First-principles data

- 4H-SiC, Ca$_{Si}$, +1 charge state with 3 unpaired electrons, at the Si k site of the 4H polytype: PBEsol (remark: its small supercell probably lowers the symmetry; from a small supercell, whose images affect the defect strongly) on-site force constant of Ca along the softest direction 8.7 eV/Å², intermediate principal on-site spring constant k$_{mid}$ of calcium 12.2 eV/Å², on-site force constant of Ca along the stiffest direction 12.4 eV/Å²
- wurtzite AlN (P6$_3$mc), Ca$_{Al}$, in the q = -1 charge state: PBEsol on-site force constant of Ca along the softest direction 14.1 eV/Å², intermediate principal on-site spring constant k$_{mid}$ of calcium 17.1 eV/Å², on-site force constant of Ca along the stiffest direction 17.1 eV/Å²
- B1 MgO, Ca$_{Mg}$, charge-neutral: HSE06 on-site IFC of Ca (isotropic) 18.3 eV/Å²